Calculated properties

CaVBO4 (Ccc2)
functional: r2SCAN
largest spin moment on one atom: 1.860 μB

PdPb2 (I4/mcm), uniaxial strain ∥ [001]: +3%, transverse dimensions constant
functional: PBEsol
density of states within about 0.2 eV of the Fermi level: 0.537 states/eV per atom

Li2ScSbS4 (C2/m)
functional: GW (G0W0@PBE)
computed band gap: 2.05 eV

PbPN3 (Amm2), at the lattice parameters of MoPN3
functional: PBEsol
mean distance to the nearest neighbour: 1.677 Å
mean distance from the Pb site to its 5 nearest neighbours: 2.063 Å

Na4PtO4 (I4/m)
functional: SevenNet-0 (machine-learned potential)
lowest optical phonon at the zone centre (negative if imaginary): 105.8 cm⁻¹

TiSiC2 (P6_3mc)
functional: PET-OMat-S (machine-learned potential)
volume: 11.9 Å³/atom

ZrTa2Nb3N6 (Cm)
functional: PET-MAD-S 1.6 (machine-learned potential)
shear modulus (Hill average): 180.1 GPa
Young's modulus (Hill average): 433.2 GPa

Ba2TiRuO6 (P4/mmm), -1.5% biaxial strain in the (001) plane, other dimensions held
functional: PBEsol
remark: doubtful
largest spin moment on one atom: 0.101 μB

Hf2ZrTiO8 (R3m), at 6 GPa
functional: r2SCAN
hole mass (harmonic mean over directions): 0.745 m_e

Na3Fe3GeO8 (P2/m)
functional: SevenNet-l3i5 (machine-learned potential)
shear modulus (Hill average): 50.85 GPa
Young's modulus (Hill average): 130.5 GPa
Poisson's ratio (Hill average): 0.283
longitudinal speed of sound in a polycrystal: 6.351 km/s
transverse speed of sound in a polycrystal: 3.493 km/s
elastic Debye temperature: 511.9 K

GaBP2 (P-6m2)
functional: rev-vdW-DF2
energy of formation: 0.46 eV/atom

Sn4GeSi3 (Pmm2), +2.4% (010) biaxial strain
functional: r2SCAN
lattice constant a: 4.344 Å
lattice constant b: 4.226 Å
lattice constant c: 12.39 Å
density: 4.611 g/cm³
mean distance to the nearest neighbour: 2.601 Å
shortest distance from Sn to its first shell of neighbours: 2.619 Å